Within optB88-vdW, a (010)-oriented Sc3NiZn2 surface (Cmmm, no. 65) (13.7 Å film) is found to have a work function of 3.5 eV.